Computed values

| Crystal | Case | Functional | Remark | Result |
|---|---|---|---|---|
| bare NiAl(110) | F atom (bonded to Mo, and to Al of the surface; F-Mo 2.21 Å, F-surface Al 1.78 Å; one of 2 alike) of intact adsorbed MoF6, coverage 1.08 per nm² | RPBE ΔSCF on r2SCAN+rVV10 geometries | not checked against measurements; partly dissociated, with a bond stretched by over 18% | core-level F 1s binding-energy shift (relative to F bonded to Mo in gaseous MoF6, after adding the adsorbate-free surface's work function) -3.75 eV |
| F substituting for O in a stack of amorphous HfO2 sandwiched between TiN(001) electrodes, with 5.2 nm⁻² of excess O | 5.2 Å from the electrode's outer plane at interface 1, in the amorphous HfO2, at a site bonded to 3 Hf, 8.6×10¹³ per cm² | LAK | one site in one model; not checked against measurements | formation energy at the electrode's Fermi level (against F2 molecules and O2 molecules) -1.06 eV |
| m-ZrO2 | complex formed by a Cl atom occupying an O lattice site and the O vacancy, in the lowest form on its migration path | HSE06 | a rival form or path lies close; not checked against measurements | lowest principal value of the elastic dipole (positive if it expands the crystal) (charge +1, Fermi level at the valence band top) -2.7 eV; middle principal value of the elastic dipole (positive if it expands the crystal) (charge +1, Fermi level at the valence band top) 5.1 eV; highest principal value of the elastic dipole (positive if it expands the crystal) (charge +1, Fermi level at the valence band top) 18.1 eV |
| Si–C bond cleavage by HF in the low-k organosilicate cluster model Si(OH)2F-CH3 in aqueous solution | 3 further explicit waters, etchant at 1 mol/L, associative path | r2SCAN-D4/SMD//B3LYP-D4 | this method missed its lab check | Gibbs energy barrier at 25 °C (largest rise from the reactants or any minimum reached first) 133.6 kJ/mol; log10 of the Eyring rate per bond in s⁻¹ (25 °C, 1 mol/L of etchant) -10.6 |
| bixbyite In2O3 | complex formed by a Si atom occupying an In lattice site and the In vacancy, charge -2, on the In site with 6 O at 2.18 Å and the In site with 6 O at 2.13 to 2.23 Å, atom: In with 6 O at 2.07 to 2.41 Å, 3.3 Å from the defect | r2SCAN ΔSCF | such values missed their lab check, which had only other elements | core-level In 3d binding-energy shift (relative to the same site in the perfect crystal) -0.72 eV; core-level In 3d binding-energy shift (relative to the mean over In's sites in the perfect crystal) -0.71 eV; initial-state part of the In 3d shift (relative to the same site in the perfect crystal) -0.74 eV; final-state (screening) part of the In 3d shift (relative to the same site in the perfect crystal) 0.02 eV |
| loss of one H atom from adsorbed CH3C(CH2)CH3 to the Ru(0001) surface, leaving CH3C(CH2)CH2* and H* | - | harmonic transition-state theory on optB88-vdW//rev-vdW-DF2 | the same calculation in rev-vdW-DF2 missed its lab check on barriers | log10 of the forward rate constant in s⁻¹ (200 °C) 7.6; log10 of the forward rate constant in s⁻¹ (300 °C) 8.6; log10 of the forward rate constant in s⁻¹ (400 °C) 9.3; log10 of the backward rate constant in s⁻¹ (300 °C, per site at unit coverages) 4.6; log10 of the reaction probability per collision from the gas (300 °C) 0.0 |
| loss of one Cl atom from adsorbed SiCl2I to the surface, forming SiClI* and Cl*, on Si-terminated WSi2(112) in the tetragonal phase | - | rev-vdW-DF2 | this method missed its lab check; the saddle has no imaginary mode on a rigid slab | activation barrier from the adsorbed reactant 0.07 eV |
| layer-ordered wurtzite AlN with Y on 8.33% of cation sites, all in every second (0001) cation layer | stress-free, Al44Y4N48 cell, uniform polarization reversal through the layered hexagonal structure | HSE06 on r2SCAN+rVV10 geometries | - | calculated band gap (at the transition state) 3.9 eV |